First-principles data

| Crystal | Symmetry | Case | Functional | Remark | Result |
|---|---|---|---|---|---|
| MFM capacitor at V = 0 (film: Pca21 Hf<sub>0.5</sub>Zr<sub>0.5</sub>O<sub>2</sub> (001), both electrodes: TiN (111) with Ti termination) | - | 8 cation planes thick, ordered alloy, rock-salt TiN strained to fit the film, abrupt single-domain model, polarization counted from cubic fluorite, with 1/2 N added for each outermost cation at its top interface | spin-polarized r2SCAN+rVV10 on geometries relaxed without spin | not checked against measurements | energy difference between the polarities (polarized up minus down) 0.03 J/m² |
| B20 CoSi | P213 | P on Co's site | DFT (PBEsol) | not checked against measurements | change in formation energy at a hydrostatic volume change of -1.5% 169 meV; change in formation energy at a hydrostatic volume change of +1.5% -168 meV; change in formation energy at -2% biaxial strain in the (001) plane in the most favourable orientation 132 meV; change in formation energy at +2% biaxial strain in the (001) plane in the most favourable orientation -438 meV; change in formation energy at -1% strain under uniaxial stress along [100] in the most favourable orientation -10 meV; change in formation energy at +1% strain under uniaxial stress along [100] in the most favourable orientation -91 meV |
| HF-mediated Si–Ge bond scission in the SiGe model cluster Si(SiH<sub>3</sub>)<sub>2</sub>(OH)-GeH<sub>3</sub> in water | - | 3 further explicit waters, etchant at 1 mol/L, associative path | ωB97M-V/SMD//B3LYP-D4 | this method missed its lab check; ωB97M-V's barriers for Ge and SiGe are far above those from measured etch rates | gas-phase electronic part of the Gibbs energy barrier at 25 °C 68.0 kJ/mol; continuum solvation part of the Gibbs energy barrier at 25 °C -50.8 kJ/mol; zero-point part of the Gibbs energy barrier at 25 °C 5.0 kJ/mol; thermal enthalpy part of the Gibbs energy barrier at 25 °C 0.0 kJ/mol; entropic (-TΔS) part of the Gibbs energy barrier at 25 °C 50.9 kJ/mol |
| 3C-carborundum | - | boron incorporated on the silicon sublattice (B<sub>Si</sub>), 3C polytype, charge 0, spin 1/2, about C3v symmetry, nucleus: Si with 4 C at 1.88 to 1.91 Å, 4.9 Å from the atom with the most spin, mean of 3 alike | PBEsol on HSE06 geometries | - | net spin on the atom (in its Voronoi cell) 0.010 electrons |
| the L12 Al3Sc(111) / 3.5 O atoms per nm² / L12 Al3Sc(111) junction | - | listed from the bottom up, close-packed rows parallel, the two leads aligned | r2SCAN + Landauer transport | this method missed its lab check on sharp joins of pure metals; an idealized interface | specific resistance 1.18 fΩ m²; mean electron reflection probability 38.9 %; Landauer conductance per area 0.3294 ×10¹⁵ S/m² |
| Cu(acac)2 adsorbed on Al-terminated θ-CuAl2(001) precovered with 5.5 CH3 per nm² | - | 1.83 nm² cell, acac: acetylacetonate | RPBE//rev-vdW-DF2 | the same calculation in rev-vdW-DF2 missed its lab check on clean surfaces; a bond is so stretched that an adsorbate may be little more than its pieces; the layer rearranges into a higher form than its reference, and a lower one may exist | adsorption energy (negative if bound) 0.24 eV |
| a-InGaZnO (In:Ga:Zn = 3:1:1) | - | O atom (bonded to 3 In and 1 Zn; 2.93 Å from the defect) at an O vacancy holding one H (charge -1; as H on metal; the missing O was bonded to 2 In and 1 Ga; nearest metals Ga at 1.9 Å, In at 2.2 Å, In at 2.5 Å, In at 3.5 Å and In at 3.7 Å) | r2SCAN meta-GGA | not checked against measurements; a learned potential made the glass; it may ionize in a larger cell; metals trap two of the electrons, and in HSE06 such forms are almost never as stable as charge +1; without the cell's charged background, about 0.2 eV higher per unit of positive charge; with the core hole its sign may differ | initial-state O 1s binding-energy shift (relative to its element's mean in the defect-free film) -0.50 eV; initial-state O 1s binding-energy shift (relative to the same atom without the defect) -0.09 eV |
| Ta3N5 | Cmcm | interstitial C | DD-RSH-CAM | - | distance from the C atom to its nearest neighbour, N (charge +4) 1.35 Å; distance from the C atom to its nearest neighbour, N (charge +2) 1.34 Å; distance from the C atom to its nearest neighbour, N (charge -2) 1.50 Å |
| cubic boron monoarsenide | F-43m | phosphorus incorporated on the arsenic sublattice (P<sub>As</sub>), in the growth that favours it most, with chemical potentials relative to the elements of -0.82 eV for P and 0 eV for As | r2SCAN with HSE06 band edges | not checked against measurements | formation energy with Fermi level at valence band top (charge 0) 0.15 eV; formation energy with Fermi level in mid gap 0.15 eV |
| clean Rh(111) | - | Mo atom (in C4MoO4; bonded to 4 C and O, and to 4 Rh of the surface) of reacted Mo(CO)6 (split into C4MoO4 (on Rh) and 2 × CO (on Rh)), coverage 1.01 per nm² | r2SCAN on r2SCAN+rVV10 geometries | other products may be lower | Bader charge of Mo (ground state) 1.34 e; Bader charge of Mo (with the core hole, counting its charge) 0.96 e; adsorbate's gain of Bader electrons with the core hole (which overstates the charge transfer) 1.08 |
| clean (100) facet of TiN | - | ordered monolayer of the thiol C10H5F17S (R-SH → RS* + ½ H2, R = 1H,1H,2H,2H-perfluorodecyl), 2.8 molecules per nm², 1 per cell | optB88-vdW on rev-vdW-DF2 geometries | not checked against measurements | reaction energy per molecule (from the uncoated surface and the gas, negative if favourable) -2.42 eV |
| Mo(110), with half a layer of O in threefold hollows (2×1) | - | surface Mo atom (bonded to 2 O, H and 10 Mo; 1.1 Å below the adsorbate-free surface's top heavy atom) beside reacted HBr (split into Br (on Mo) and H (on Mo)), coverage 0.89 per nm² | r2SCAN ΔSCF on r2SCAN+rVV10 geometries | other products may be lower | core-level Mo 3d5/2 binding energy (from the Fermi level, calibrated to one measured line) 228.34 eV; core-level Mo 3d5/2 binding-energy shift (relative to the substrate's own line) 0.44 eV; initial-state part of the Mo 3d5/2 shift (relative to the substrate's own line) 0.54 eV; final-state (screening) part of the Mo 3d5/2 shift (relative to the substrate's own line) -0.10 eV |
| gaseous TaCl5 | - | name: tantalum pentachloride | ωB97X-D3(BJ) | - | shortest Ta-Cl distance (center to ligand) 2.267 Å; longest Ta-Cl distance (center to ligand) 2.312 Å; smallest Cl-Ta-Cl angle 90 degrees; largest Cl-Ta-Cl angle 180 degrees |
| AlMe2(OiPr) adsorbed on Ru(0001), with a full layer of H in fcc hollows | - | coverage 0.99 per nm², reacted: split into AlC4H10O (on Ru) and CH4 (with H from the surface, unbound), 1 Al-C bond opened | r2SCAN+rVV10 | not checked against measurements; counts from the monomer, though the vapour can be largely dimers; other products may be lower | reactive adsorption energy from the gas (negative if exothermic) -1.98 eV |
| gaseous InMe(OtBu) | - | name: (tert-butoxo)(methyl)indium | PBE0-D3(BJ)//ωB97X-D3(BJ) | not checked against measurements | vertical ionization energy 7.21 eV; adiabatic ionization energy 6.30 eV; vertical electron affinity 1.25 eV; adiabatic electron affinity 1.66 eV; anion vertical detachment energy 1.84 eV |
| amorphous In-Ga-Zn oxide (In:Ga:Zn = 1:1:2) | - | O atom (bonded to 3 In and 1 Zn; 3.81 Å from the defect) at an O vacancy holding one H (charge +1; as H on metal; the missing O was bonded to 1 In, 1 Ga and 1 Zn; nearest metals Ga at 1.6 Å, In at 2.1 Å, Zn at 2.4 Å, Zn at 3.2 Å and Zn at 3.3 Å) | r2SCAN meta-GGA | such values missed their lab check; a learned potential made the glass | quadrupole coupling C_Q of ¹⁷O 2.88 MHz; field-gradient asymmetry η 0.32 |
| a-InGaZnO (In:Ga:Zn = 1:1:4) | - | In atom (bonded to 5 O; 3.17 Å from the defect) at interstitial H (charge -1; as a hydroxyl; nearest metals Zn at 2.4 Å, Zn at 2.5 Å, Ga at 2.5 Å, Ga at 2.8 Å and In at 3.2 Å) | r2SCAN meta-GGA | such values missed their lab check, which had only other elements; a learned potential made the glass; it may ionize in a larger cell; metals trap two of the electrons, and in HSE06 such forms are almost never as stable as charge +1; includes a lasting rearrangement of the glass | quadrupole coupling C_Q of ¹¹⁵In 159 MHz; field-gradient asymmetry η 0.10 |
| an SnS-type monolayer of SnS | - | at +2% strain along the armchair axis with the other axis held, relaxed from a polar start | r2SCAN meta-GGA | not checked against measurements | valence band maximum relative to the vacuum above -5.077 eV; conduction band minimum relative to the vacuum above -3.127 eV |
| clean m-ZrO<sub>2</sub>(-111) | - | recoil ejection of O from the surface, kick along the outward normal to the O atom, which has 2 O-Zr bonds to the surface and is outermost, 1.33 nm² cell at 0 K, one trajectory after a recoil of 10.6 eV | r2SCAN molecular dynamics | - | gain in potential energy (at 56.7 fs) 8.75 eV; gain in potential energy (at 69.41 fs) 8.91 eV |
| (101) surface of α-cristobalite SiO<sub>2</sub> with 4.9 Q³ silanols per nm² | - | reaction O-SiH2(NEt2)* + NH2 → O-SiH(NEt2)* + NH3 (hydrogen abstraction by a radical; following O-H* + SiH2(NEt2)2 → O-SiH2(NEt2)* + HNEt2; the grafted Si is bonded to one O of the surface), 1.63 nm² cell | transition-state theory on HSE06-D3(BJ)//r2SCAN+rVV10 with a CCSD(T) cluster correction | not checked against measurements; depends by tenths of an eV on whether the radical is hydrogen-bonded; depends on whether the radical takes a hydrogen bond | log10 of the rate constant of crossing the barrier in s⁻¹ (from the adsorbed state, 300 °C) 9.6; log10 of the rate constant of crossing the barrier in s⁻¹ (from the adsorbed state, 400 °C) 10.0 |
| otherwise bare Si<sub>0.25</sub>Ge<sub>0.75</sub>(001)-2×1 | - | reaction Cl* + H* → HCl(g) (recombinative desorption) at neighbouring atoms of two dimers in one row (Si-Cl and Si-H), 2.51 nm² cell | transition-state theory on r2SCAN+rVV10 | this method missed its lab check on barriers; one random arrangement of the alloy; the products lie above the transition state; the saddle may be that of another motion | log10 of the rate constant of crossing the barrier in s⁻¹ (300 °C) -6.5; log10 of the rate constant of crossing the barrier in s⁻¹ (400 °C) -3.4; log10 of the rate constant of crossing the barrier in s⁻¹ (500 °C) -1.0 |
| HF-assisted hydrolysis of the Si-Cl bond of SiH(SiH<sub>3</sub>)<sub>2</sub>-Cl (cluster model of halogen-etched Si) in water | - | 3 further explicit waters, etchant at 1 mol/L, associative path | LC-ωPBE-D3(BJ)/SMD//B3LYP-D4 | this method missed its lab check | Gibbs energy of the reactant complex relative to the separated reactants (25 °C) 32.3 kJ/mol; Gibbs energy of the intermediate relative to the separated reactants (adduct, 25 °C) 33.5 kJ/mol; Gibbs energy of the second transition state relative to the separated reactants (Si-Cl breaks and 3 H transfers, 25 °C) 33.1 kJ/mol; Gibbs energy of the product complex relative to the separated reactants (25 °C) 22.6 kJ/mol |
| eta2-CuAl | - | r2SCAN structure, axes b < c < a | HSE06 + Boltzmann transport with a constant relaxation time | the same calculation in r2SCAN missed its lab check on Hall coefficients for a constant mean free path | ordinary weak-field Hall coefficient at 295 K (negative if electron-like) (averaged over directions) 0.686 ×10⁻¹⁰ m³/C |
| outward N diffusion at Cu(100) | - | 1.7 N atoms/nm², from its most stable site up to 2.15 Å deep to that on the surface | BEEF-vdW + harmonic transition-state theory on rescaled rev-vdW-DF2 geometries and vibrations | - | log10 of the rate constant in s⁻¹ (200 °C) 12.4; log10 of the rate constant in s⁻¹ (300 °C) 12.5; log10 of the rate constant in s⁻¹ (400 °C) 12.6 |
| adlayer of TiCp on Al-terminated Al3Ti(110) | - | 1.4 nm² cell | RPBE//rev-vdW-DF2 | not checked against measurements | mean formation energy per adsorbate (0.7 per nm², against Ti(s), CH4(g) and H2(g)) 4.99 eV; mean formation energy per adsorbate (2.1 per nm², against Ti(s), CH4(g) and H2(g)) 5.23 eV; mean formation energy per adsorbate (2.9 per nm², against Ti(s), CH4(g) and H2(g)) 5.34 eV; mean formation energy per adsorbate (3.6 per nm², against Ti(s), CH4(g) and H2(g)) 5.66 eV |
| (0001)-oriented α-phase Al<sub>2</sub>O<sub>3</sub> (initially adsorbate-free) with 2 Cl substituted per O removed, at 5.1 O removed per nm² | - | 1.37 nm² cell | r2SCAN+rVV10 | a rebuilt layer, which a real surface needn't reach | number of broken back bonds in the cell 4 |
| O<sub>2</sub> adsorbed on fluorinated bixbyite Y<sub>2</sub>O<sub>3</sub>(111) with 3.1 bridging F per nm² | - | coverage 0.52 per nm², intact | r2SCAN+rVV10 | - | net Bader charge on the adsorbate -0.05 e; vacuum level shift on adsorption -0.04 eV; magnitude of the adsorbate's Hirshfeld spin moment 1.91 μB |
| gaseous Rh(cod)Cp | - | 10 Pa in 100 Pa of N2, cod: 1,5-cyclooctadiene | unimolecular rate theory on r2SCAN-D4//PBE0-D3(BJ) | the same calculation in ωB97M-V missed its lab check on main-group rates; faster routes may be missing; the fastest channel needs a change of spin, so may be far slower | log10 of an upper bound on the total one-step unimolecular decomposition rate in s⁻¹ (100 °C) -31.9; log10 of an upper bound on the total one-step unimolecular decomposition rate in s⁻¹ (200 °C) -21.1; log10 of an upper bound on the total one-step unimolecular decomposition rate in s⁻¹ (300 °C) -14.0; log10 of an upper bound on the total one-step unimolecular decomposition rate in s⁻¹ (400 °C) -8.9; temperature at which an upper bound on the total one-step unimolecular decomposition rate reaches 0.01 s⁻¹ 605 °C |
| gallium dangling bond back-bonded to three nitrogen atoms near the interface of Si<sub>3</sub>N<sub>4</sub> on polar GaN faces | - | 0.6 Å into the GaN from interface 1, the Ga face, (0001), of GaN against Si3N4, total charge 0, reaction: among the atoms of Ga-H + HF, a step that breaks Ga-H, Ga-F, Si-F and N-H and forms Ga-F and H-H | r2SCAN meta-GGA | one path at one site in one model; not checked against measurements | reaction energy (final less initial state) 0.46 eV |
| clean Si-Co-Si trilayer-terminated CoSi<sub>2</sub>(111) | - | C atom (bonded to 2 H, N and C; one of 4 alike) of intact adsorbed Hf(NEtMe)4, coverage 0.91 per nm² | r2SCAN ΔSCF on r2SCAN+rVV10 geometries | not checked against measurements; the hole is probably overscreened in this small cell; a charge-transfer final state, so the main line may lie higher | core-level C 1s binding-energy shift (relative to C bonded to 2 H, N and C in gaseous Hf(NEtMe)4, after adding the adsorbate-free surface's work function) 0.71 eV; final-state (screening) part of the C 1s shift (relative to C bonded to 2 H, N and C in gaseous Hf(NEtMe)4, after adding the adsorbate-free surface's work function) -1.31 eV |
| Si dangling bond (backed by two Ge and one Si) with N in place of the Si near the interface of HfO2/SiO2 on Si0.75Ge0.25(001) strained to Si | - | 0.6 Å into the Si0.75Ge0.25 from interface 4, the lower (001) face of Si0.75Ge0.25 against SiO2 | HSE06 hybrid DFT | one site in one model; shallow levels aren't counted | stable charge across the gap of Si0.75Ge0.25 0.00 e |
| clean Si(001)-(2×1) apart from the reaction site | - | reaction GeH3* → GeH2* + H* (decomposition of an adsorbed fragment; the group's H moves to a surface Si atom that is three or more bonds from its site, and its Ge atom bonds to a surface Si atom that is two bonds from its site) at the two atoms of one dimer (Si-GeH3 and Si-H), 2.36 nm² cell | transition-state theory on RPBE//r2SCAN+rVV10 | r2SCAN+rVV10 missed its lab check on barriers; a lower path may exist; its electronic state is in doubt; the path was followed in a higher electronic state | log10 of the rate constant of crossing the barrier in s⁻¹ (400 °C) 6.5; log10 of the rate constant of crossing the barrier in s⁻¹ (600 °C) 7.9; log10 of the rate constant of crossing the barrier in s⁻¹ (800 °C) 8.9; log10 of the rate constant of crossing the barrier in s⁻¹ (1000 °C) 9.5 |